Computed values

* Co2VS3 (P21/m): r2SCAN+rVV10 conduction-band mass along the layers 3.7 m0, electron density-of-states effective mass 7.6 m0, electron effective density of states (Nc) at 300 K 5.3e+20 cm⁻³, separation between the lowest conduction band and the next one of the same spin 0.23 eV, hole mass 1.5 m0, in-plane hole effective mass 1.1 m0
* LaAuSi (Immm): DFT (r2SCAN) volume-specific absorption cross-section σ_abs/V of a small sphere in H₂O (400–700 nm) 18 μm²/μm³, volume-specific absorption cross-section σ_abs/V of a small sphere in H₂O (700–1350 nm) 6.4 μm²/μm³
* NiPd2Sb6 (P-31m): DFT (r2SCAN) ΔEf -0.22 eV/atom
* SrLa2Sc2O7 (I4/mmm): hybrid DFT (HSE06) calculated minimum vertical gap between the valence and conduction bands 5.06 eV, calculated band-gap energy (incl. SOC) 4.94 eV
* CaFeZnP (P4/nmm): DFT (r2SCAN) T_MFA 641 K, Weiss temperature θW -659 K, spin wave (SW) bandwidth WSW 408 meV, maximum spin-wave velocity 92 km s⁻¹
* FePt8Cu2 (C2/m): DFT (r2SCAN) (remark: metallic, and in good metals electrons carry most of the heat) B/G 3.13, longitudinal wave velocity 4.33 km s⁻¹, shear wave velocity 2.05 km s⁻¹, average acoustic velocity 2.30 km s⁻¹, TD 282 K, amorphous limit of the lattice thermal conductivity 0.79 W m⁻¹ K⁻¹
* LaCu3 (Pnma): DFT (r2SCAN) ΔEf -0.14 eV/atom
* Fe2Si3 (P-3m1): DFT (r2SCAN) imaginary part of the interband dielectric function at 3 eV 8.0, imaginary part of the interband dielectric function at 5 eV 8.9
* TiRuPdAl (P4mm): DFT (r2SCAN) plasma energy 3.46 eV, root-mean-square Fermi velocity 3.78 ×10⁵ m/s, λ × ρ0 17.3 ×10⁻¹⁶ Ω m², lowest plasma frequency ωp 1.46 eV, largest principal plasma frequency 4.11 eV, ρ0λ along the best axis 12.3 ×10⁻¹⁶ Ω m²
* MnNi4Cu3 (P2/c): DFT (r2SCAN) ρλ along the worst axis 11.7 ×10⁻¹⁶ Ω m², spin polarization P of the electric current 76 %
* C9H9Br3 (P-1): r2SCAN+rVV10 electron density-of-states effective mass 0.99 m0, electron effective density of states (Nc) at 300 K 2.5e+19 cm⁻³, E_CB2 − E_CB1 0.03 eV, hole mass 5.8 m0, valence-band density-of-states effective mass 8.4 m0, NV (300 K) 6.1e+20 cm⁻³
* BaCa2O3 (P-3m1): r2SCAN shifted to the HSE06 gap refractive index perpendicular to the c axis at 589 nm 1.92, refractive index at 589 nm for light polarized along c 1.93
* C8H16CdCl4N6 (P-1): r2SCAN+rVV10 ΔEf -0.26 eV/atom
* Sr2SnSe4 (P21/c): r2SCAN+rVV10 shifted to the HSE06 gap calculated absorption onset relative to the band gap 0.23 eV, optical absorption edge at 10 μm⁻¹ (direct transitions only) 2.61 eV, linear absorption coefficient (direct transitions, 589 nm) 0.73 per μm, ideal PCE at 0.5 μm absorber thickness (direct transitions only) 19.1 %
* Sr2CaPd8Pt (R-3m): DFT (r2SCAN) ΔEf -0.57 eV/atom
* Ni5O8 (Imm2): r2SCAN+U shifted to the HSE06 gap calculated absorption onset relative to the band gap 0.42 eV, optical absorption edge at 10 μm⁻¹ (direct transitions only) 2.02 eV, linear absorption coefficient (direct transitions, 589 nm) 12 per μm, ideal PCE at 0.5 μm absorber thickness (direct transitions only) 18.2 %